Computed values

| Formula | Symmetry | Case | Functional | Remark | Result |
|---|---|---|---|---|---|
| interstitial H in amorphous In-Ga-Zn oxide (In:Ga:Zn = 3:1:1) | - | - | r²SCAN | a learned potential made the glass; the activation energy is too high, to judge by measurements | standard deviation over samples of the barrier to long-range migration out of the deepest site, charge state +1 0.13 eV |
| amorphous ternary oxide containing gallium and zinc in a mole ratio of 5 to 1 | - | Ga atom (bonded to 5 O; 3.75 Å from the defect) at an O vacancy (charge 0; the missing O was bonded to 2 Ga and 1 Zn; nearest metals Ga at 1.6 Å, Ga at 1.8 Å, Zn at 2.5 Å, Ga at 3.0 Å and Ga at 3.3 Å) | HSE06 on r²SCAN geometries | such values missed their lab check; a learned potential made the glass | ⁷¹Ga quadrupolar coupling constant C_Q -16.6 MHz |
| amorphous InGaZnO4 of low density (4.75 g/cm³) | - | Zn atom (neighbours O at 1.82, 1.88 and 1.91 Å; nearest metal Zn at 3.08 Å; 2.15 Å from the defect) at an O vacancy (charge +1; the missing O was bonded to 1 In and 3 Zn; nearest metals In at 2.1 Å, Zn at 2.1 Å, Zn at 2.4 Å, Zn at 3.0 Å and Zn at 3.1 Å) | r²SCAN | a learned potential made the glass; it may ionize in a larger cell; this form is never the stable one in HSE06 | local s spin magnetization inside the PAW sphere 0.002 electrons; spin-up minus spin-down p occupancy of the atom's PAW sphere 0.004 electrons; net spin of d character in the atom's projector augmented-wave sphere 0.008 electrons |
| P21/c Hf0.5Zr0.5O2 co-doped with 6.25% La and 3.12% Ti on the cation sublattice, charge-compensated by vacancies on 1.56% of O sites | - | no applied stress, one SQS realization with cell contents Zr15Hf14La2TiO63 | HSE06 | not checked against measurements | pseudocubic short-axis length 5.186 Å; median of the three pseudocubic lattice parameters 5.209 Å; largest of the three pseudocubic cell lengths 5.332 Å |
| loss of neutral N2 on electron ionization of gas-phase Rh(N2) to leave Rh⁺ and 2 free electrons | - | - | CCSD(T)//ωB97X-D3(BJ) | not checked against measurements; an atom's spin-orbit lowering may be too small | Eth (thermochemical, 0 K) 8.26 eV |
| reaction cyclo[CH2CHCHCHCHCH]* → C6H6* + H* on Si-terminated TiSi(210) (axes b < c < a) | - | - | harmonic transition-state theory on optB88-vdW//rev-vdW-DF2 | the same calculation in rev-vdW-DF2 missed its lab check on barriers | log10 k_fwd (s⁻¹) at 200 °C 11.0; log10 k_fwd (s⁻¹) at 300 °C 11.6; log10 k_fwd (s⁻¹) at 400 °C 12.0; log10(k_rev/s⁻¹) at 300 °C, per site at unit coverages 4.1 |
| intermediate of the gas-phase silylation Pt(CH3)2(cod) + Si2H6 → Pt(SiH3)(CH3)(cod) + SiH3CH3 | - | singlet, whose only reacting bonds are the old Pt-C and the new Pt-Si; cod: 1,5-cyclooctadiene | ωB97X-D3(BJ) | - | relative entropy at 298 K and 1 bar (vs. separated reactants) -190.2 J/(mol K); length of the extra platinum-silicon bond connecting the two reaction partners 2.33 Å; MBO(Pt–Si) for the additional bond between reactants 1 and 2 0.86; net Hirshfeld charge on the first reactant moiety 0.25 e |
| surface with Miller indices (010) of Hf0.5Zr0.5O2 in its monoclinic P21/c structure | - | bare, lowest termination found | r²SCAN+rVV10 | not checked against measurements | surface energy 1.71 J/m² |
| C substituting for one Sc atom at a depth of 2.6 Å in Al/Sc-terminated Al3Sc(111) | - | C shifts off the site during geometry optimization | rev-vdW-DF2 | - | vertical offset of C above the highest atoms of the clean substrate -1.34 Å; Δr(C) relative to the lattice site 2.07 Å; shortest d(C–Al) 2.00 Å; shortest d(C–Sc) 2.12 Å; C Bader charge -2.87 e; maximal displacement magnitude among host atoms 0.35 Å |
| alpha-quartz SiO2 | P3221 | F on O's site next to P on Si's site, charge -1, spin 1/2, about C1 symmetry, nucleus: O with 1 Si at 1.60 Å and 1 P at 1.74 Å, 1.74 Å from the atom with the most spin | HSE06 | this charge is never the stable one | site-projected net spin of p character (PAW sphere) 0.083 electrons |
| aqueous speciation reaction [TaO(OH)3(H2O)2] + Br⁻ + H⁺ = [TaBr(OH)4(H2O)] + H2O | - | - | PBE0-D3(BJ)/SMD//B3LYP-D4 with no outer waters and a literature proton hydration energy | not checked against measurements, and ωB97M-V/SMD's mean absolute error on binding constants is 8.1 log units | base-10 logarithm of the equilibrium constant at 25 °C 6.9 |
| gaseous SiH3(SiMe3) | - | name: (trimethylsilyl)silane | ωB97M-V//ωB97X-D3(BJ) | - | Si 3p weight in the hole orbital created by vertical ionization 61 %; H 1s weight in the hole orbital created by vertical ionization 16 %; C 2p weight in the hole orbital created by vertical ionization 16 %; r.m.s. radius of the orbital that loses an electron on vertical ionisation 2.0 Å |
| PH2_ads on molybdenum (110) | - | - | RPBE//rev-vdW-DF2 | the same calculation in rev-vdW-DF2 missed its lab check | formation energy with PH3(g) and H2(g) as reference states -1.48 eV |
| dissociative ionization of gas-phase SnHI by electron impact to give SnH⁺ + I + 2e⁻ | - | - | ωB97M-V//ωB97X-D3(BJ) | not checked against measurements | Eth (thermochemical, 0 K) 9.85 eV |
| gaseous MoCl5(SH) | - | name: pentachloro(sulfanyl)molybdenum | B2GP-PLYP-D3(BJ)//ωB97X-D3(BJ) | not checked against measurements | vertical ionization potential 10.15 eV; IP_ad (cation rearranges during geometry optimization) 8.26 eV; vertical electron affinity (VEA) 3.73 eV; adiabatic electron affinity (EA_a) 4.19 eV; VDE (anion) 4.25 eV |
| inelastic electron–C2N2 collision yielding the cation CN⁺ and the anion CN⁻ in the gas phase | - | parent molecule: cyanogen | CCSD(T)//ωB97X-D3(BJ) | not checked against measurements | Eth (thermochemical, 0 K) 15.98 eV |
| gas-phase dissociative ionization e⁻ + MeCpH → C6H7 (SMILES [CH2]C1=CC=CC1) + H⁺ + 2 e⁻ | - | parent molecule: 1-methylcyclopentadiene | PBE0-D3(BJ)//ωB97X-D3(BJ) | - | Eth (thermochemical, 0 K) 16.92 eV |
| diamond (carbon) | - | hafnium substitutional (Hf_{C}), spin magnetic moments of 0 and 1 μB in charge states 0 and -1, respectively | DD-r²SCAN | such values missed their lab check | optical ionization energy (vertical) for electron detrapping from charge -1 0.46 eV; vertical photoluminescence energy for hole capture at charge -1 5.12 eV |
| gas-phase dissociative electron attachment e⁻ + Hnacnac → CH3NHC(CH2)CHC(CH3)NCH3 + H⁻ | - | parent molecule: N,N'-dimethyl-2,4-pentanediimine (enamine) | r²SCAN-D4//ωB97X-D3(BJ) | not checked against measurements | Eth (thermochemical, 0 K) 2.83 eV |
| aqueous half-reaction [MoOF3(H2O)2] + e⁻ ⇌ [MoF3(OH)2(H2O)]⁻ | - | - | r²SCAN-D4/SMD//B3LYP-D4 with 12 explicit outer waters | the method's mean absolute error on like measurements is 0.30 V | standard reduction potential E° versus the standard hydrogen electrode -0.78 V |
| extrinsic stacking fault on (1 1 1) with displacement vector 1/6[1 1 -2] on each of two planes in fcc Cu | - | - | r²SCAN | - | radius of the largest empty sphere, measured to the nearest nucleus 1.79 Å |
| sinoite (disilicon dinitride oxide) | - | oxygen divacancy (V_{O}–V_{O}), charge -1, spin 1/2, about Cs symmetry, nucleus: N with 3 Si at 1.72 to 1.80 Å, 4.36 Å from the atom with the most spin, mean of 2 alike | r²SCAN on HSE06 geometries | - | CQ(¹⁴N) -2.15 MHz; local spin population from Voronoi analysis 0.026 electrons |
| B2 RuAl | Pm-3m | - | PBEsol + Boltzmann transport | the same calculation in r2SCAN missed its lab check | intrinsic (phonon-limited) resistivity ρ at 295 K 6.45 μΩ cm; intrinsic (phonon-limited) resistivity ρ at 373 K 8.38 μΩ cm; intrinsic (phonon-limited) resistivity ρ at 673 K 15.5 μΩ cm |
| Co(CO)3(NO)* on Si-terminated CoSi2(111) | - | - | rev-vdW-DF2 | this method missed its lab check | binding energy to the surface (negative if bound) -0.39 eV; formation energy relative to Co(s), CH4(g), H2O(g), NH3(g) and H2(g) 8.21 eV |
| SiHI on a NiSi(010) surface terminated by both Ni and Si atoms (indexed with b < a < c) | - | - | optB88-vdW//rev-vdW-DF2 | the same calculation in rev-vdW-DF2 missed its lab check | energy of formation from SiH4(g), HI(g) and H2(g) -2.03 eV |
| reaction CF4(g) → CF3(g) + F(g) | - | - | B2GP-PLYP-D3(BJ)//ωB97X-D3(BJ) | not checked against measurements | dissociation energy at 0 K 5.43 eV |
| F⁻ coordination to aqueous [TiF5(H2O)]⁻ that releases H2O and forms [TiF6]²⁻ | - | - | ωB97M-V/SMD//B3LYP-D4 with 12 explicit outer waters | this method missed its lab check; the method's mean absolute error on like measurements is 1.8 log units | common logarithm of the equilibrium binding constant at 25 °C 2.2; standard reaction Gibbs energy at 25 °C -12.4 kJ/mol |
| Pt2In3 | P-3m1 | r2SCAN structure | HSE06 | - | specific Sharvin conductance, (0001) plane 0.314 ×10¹⁵ S/m²; specific Sharvin conductance, (10-10) plane 0.453 ×10¹⁵ S/m²; specific Sharvin conductance, (11-20) plane 0.443 ×10¹⁵ S/m²; specific Sharvin conductance, (10-11) plane 0.420 ×10¹⁵ S/m² |
| W(110) (clean surface) | - | ordered monolayer of the phosphonic acid C18H39O3P (R-PO(OH)2 → RPO3* + H2, R = octadecyl), grafting density 3.54 molecules/nm², 1 per simulation cell | rev-vdW-DF2 | this kind of calculation missed its lab check | monolayer thickness d between the uppermost atoms of the uncoated substrate and of the molecules, neglecting H 17.3 Å |
| gas-phase dissociative electron attachment e⁻ + n-C5H12 → nBu⁻ + CH3 | - | parent molecule: pentane | CCSD(T)//ωB97X-D3(BJ) | not checked against measurements | Eth (thermochemical, 0 K) 3.75 eV |
| reaction CH2OH(g) → HCHO(g) + H(g) | - | parent molecule: hydroxymethyl radical | ωB97M-V//ωB97X-D3(BJ) | not checked against measurements | dissociation energy at 0 K 1.25 eV |
| MgO (magnesium oxide) | - | gold dopant on a magnesium site (Au_{Mg}), q = -1 | r²SCAN | - | isotropic on-site force constant of Au 7.1 eV/Å² |